Computed values

* amorphous In-Ga-Zn-O (In:Ga:Zn = 2:3:1), O atom (neighbours Ga at 1.86 Å (which has 4 O), Ga at 1.91 Å (4 O), In at 2.10 Å (5 O); 1.48 Å from the defect) at an O vacancy (charge +2; the missing O was bonded to 1 In and 2 Ga; nearest metals Ga at 1.9 Å, In at 2.0 Å, Ga at 2.2 Å, In at 2.9 Å and Ga at 3.6 Å), broadened by 1 eV, energy scale aligned to the experimental peak of ZnO: r2SCAN with a full core hole (remark: such values missed their lab check; a learned potential made the glass; includes a lasting rearrangement of the glass) O K-edge absorption onset at a cross section of 0.25 Mb 532.43 eV, O K-edge XAS centroid (528–548 eV) 538.66 eV, 1st peak energy in O K-XANES (of 4 peaks) 533.7 eV, O K-edge NEXAFS peak energy (2nd peak out of 4) 535.7 eV, O K-edge absorption peak energy (3rd of 4 peaks) 540.6 eV, O K-edge XAS peak position (4th of 4 peaks) 546.1 eV
* amorphous In-Ga-Zn-O (In:Ga:Zn = 5:1:6), O atom (bonded to 1 In and 3 Zn; 3.98 Å from the defect) at an O vacancy holding two H (charge +2; as one H on metal and a hydroxyl; the missing O was bonded to 1 In and 2 Zn; nearest metals Zn at 1.9 Å, Zn at 2.0 Å, In at 2.2 Å, Zn at 2.7 Å and Zn at 3.1 Å): LAK on r2SCAN geometries (remark: such values missed their lab check; a learned potential made the glass) ¹⁷O QCC (C_Q) -1.40 MHz
* HfZrO4 [Pc], Mg on Hf's site next to Ta on Hf's site, polar orthorhombic phase, Hf and Zr in alternate (001) planes, charge -2, spin 1/2, about C1 symmetry, nucleus: Hf with 7 O at 2.04 to 2.27 Å, 3.8 Å from the atom with the most spin: r2SCAN on HSE06 geometries (remark: hardly checked against measurements for such a metal; the isotropic part lacks core polarization) isotropic hyperfine coupling constant of ¹⁷⁷Hf 1.76 MHz, ¹⁷⁷Hf anisotropic hyperfine parameter b (A∥ = a + 2b) 0.36 MHz
* non-crystalline Ga-Zn oxide of metal composition Ga:Zn = 1:5, O atom (neighbours Ga at 1.88 Å (which has 4 O), Zn at 1.93 Å (4 O), Zn at 2.09 Å (4 O), Zn at 2.10 Å (4 O); 1.54 Å from the defect) at an O vacancy (charge +2; the missing O was bonded to 1 Ga and 3 Zn; nearest metals Zn at 1.8 Å, Zn at 2.1 Å, Zn at 2.3 Å, Ga at 2.5 Å and Zn at 3.2 Å): r2SCAN with half a core hole (remark: such values missed their lab check; a learned potential made the glass) O K-edge onset energy relative to that of the same atom in the defect-free cell 0.25 eV, E$_{centroid}$(with defect) − E$_{centroid}$(without defect) for the same atom's O K-edge absorption -0.02 eV
* low-k organosilicate glass (SiCOH) with a 1:3 CH3:Si ratio (Si$_{30}$C$_{10}$O$_{55}$H$_{30}$ supercell), reaction Si-CH3 + H2S → Si-SH + CH4 of one molecule with one Si-CH3 bond, at one 1.84 Å Si–C linkage selected for a low-energy saddle point, target Si bonded to 3 O and 1 C, leaving C to 3 H and 1 Si, with Si–C–X angles of 111°, 111° and 111°: r2SCAN+rVV10 (remark: this method missed its lab check on reaction energies; the glass is a bond-switching model) reaction free energy ΔG (T = 25 °C, p = 1 bar for each gas, byproduct desorbed into the gas) -0.52 eV, reaction free energy ΔG (T = 400 °C, p = 1 bar for each gas, byproduct desorbed into the gas) -0.45 eV, reaction free energy ΔG (T = 900 °C, p = 1 bar for each gas, byproduct desorbed into the gas) -0.35 eV
* α-cristobalite SiO2(101) with 4.9 single silanols per nm², loss peak (mostly the O-H stretch of hydrogen-bonded OH bonded to Hf and Si) in the infrared difference spectrum (after less before, reacting groups only, field normal to the surface, 20 cm-1 line width) of the step O-HfI3* + H2S → O-HfI2(SH)* + HI (earlier: HfI4 binds at O-H and loses I as HI), 1.6 nm² cell: r2SCAN+rVV10 (remark: such values missed their lab check in r2SCAN+rVV10; the product may have lower forms) harmonic wavenumber 3491 cm-1
* elementary step PtF$_{5}$* + * → PtF$_{4}$* + F* on Pt(111): rev-vdW-DF2 d$_{TS}$(Pt-F), breaking bond 2.41 Å, imaginary frequency of the transition state (magnitude, rigid slab) 159 cm-1, Bader charge on the adsorbate in the transition state (net) -1.16 e, E$_{ZPE}$(TS) − E$_{ZPE}$(IS) -0.03 eV
* ZrSi$_{2}$ [No. 63], freestanding 3.22-nm-thick (010)-oriented thin film, 21-atomic-layer slab, both surfaces Si-terminated, unrelaxed spacing of 2.14 Å to the subsurface Zr layer, T = 300 K, transport along [001]: DFT-r2SCAN (remark: not checked against measurements) ballistic conductance divided by width (G$_{b}$/W) 16.0 G₀/nm, Sharvin conductance per unit cross section G$_{Sh}$/A 0.384 ×10¹⁵ S/m², specific ballistic conductance (G/A) divided by its bulk value 1.03, σ/σ$_{bulk}$ in the constant relaxation time approximation with τ = τ$_{bulk}$ 0.916